{"compound": "HfNb5Mn4Ru2", "space_group": "I4mm", "system": "far pair", "method": "LDA", "remark": "doubtful: it includes the strain energy of another functional's geometry", "pair interaction energy E_int (negative values indicate attraction) [eV]": -0.200}
{"compound": "Mn6Cu5AuGa6", "space_group": "P-62m", "system": "dopants far apart", "method": "HSEsol", "remark": "doubtful: it includes the strain energy of another functional's geometry", "pair interaction energy E_int (negative values indicate attraction) [eV]": 0.070}
{"compound": "Mg5PbNb2Ir8", "space_group": "P4/mmm", "system": "dopants far apart", "method": "mBEEF", "remark": "doubtful: it includes the strain energy of another functional's geometry", "pair interaction energy E_int (negative values indicate attraction) [eV]": 0.725}
{"compound": "Sc4Cu4PO7", "space_group": "P-6m2", "system": "middle pair", "method": "r²SCAN+rVV10", "remark": "doubtful: it includes the strain energy of another functional's geometry", "pair interaction energy E_int (negative values indicate attraction) [eV]": 2.786}
{"compound": "CoSi31", "space_group": "P1", "system": "middle pair", "method": "r²SCAN+rVV10", "remark": "doubtful: it includes the strain energy of another functional's geometry", "pair interaction energy E_int (negative values indicate attraction) [eV]": 0.259}
{"compound": "Sc4CdGa11", "space_group": "Amm2", "system": "close pair", "method": "HSEsol", "remark": "doubtful: it includes the strain energy of another functional's geometry", "pair interaction energy E_int (negative values indicate attraction) [eV]": -0.005}
{"compound": "Bi3Sb9Se10Cl2Te6", "space_group": "P1", "system": "dopants far apart", "method": "OFR2", "remark": "doubtful: it includes the strain energy of another functional's geometry", "pair interaction energy E_int (negative values indicate attraction) [eV]": -0.222}
{"compound": "Ti7PtC5", "space_group": "R-3m", "system": "middle pair", "method": "HSE03", "remark": "doubtful: it includes the strain energy of another functional's geometry", "pair interaction energy E_int (negative values indicate attraction) [eV]": -0.568}
{"compound": "Hf2ZrTiAsS7", "space_group": "P1", "system": "two solute atoms near each other", "method": "TM", "remark": "doubtful: it includes the strain energy of another functional's geometry", "pair interaction energy E_int (negative values indicate attraction) [eV]": -1.269}
{"compound": "Y3MnAlPS6", "space_group": "P1", "system": "close pair", "method": "PBEsol", "remark": "not the ground state; doubtful", "pair interaction energy E_int (negative values indicate attraction) [eV]": 0.536}
{"compound": "Al12GeP7As2Sb2", "space_group": "P1", "system": "dopants far apart", "method": "LDA", "remark": "doubtful: it includes the strain energy of another functional's geometry", "pair interaction energy E_int (negative values indicate attraction) [eV]": -0.018}
{"compound": "Ge8Ru2AsP7", "space_group": "P1", "system": "two solute atoms near each other", "method": "SevenNet-0 (machine-learned potential)", "pair interaction energy E_int (negative values indicate attraction) [eV]": 0.022}
{"compound": "In4Al7GeP12", "space_group": "P1", "system": "middle pair", "method": "PBEsol", "remark": "doubtful: the reference from which the result counts may be unsound", "pair interaction energy E_int (negative values indicate attraction) [eV]": -0.165}
{"compound": "TaPd11Sn4", "space_group": "Amm2", "system": "two solute atoms near each other", "method": "PBEsol", "pair interaction energy E_int (negative values indicate attraction) [eV]": -0.194}
{"compound": "Cd5HgSbSe5", "space_group": "R3", "system": "far pair", "method": "HSE06", "remark": "doubtful: it includes the strain energy of another functional's geometry", "pair interaction energy E_int (negative values indicate attraction) [eV]": -0.011}
{"compound": "Zr2Rh25", "space_group": "Immm", "system": "two solute atoms near each other", "method": "HSE06", "remark": "doubtful: it includes the strain energy of another functional's geometry", "pair interaction energy E_int (negative values indicate attraction) [eV]": 0.449}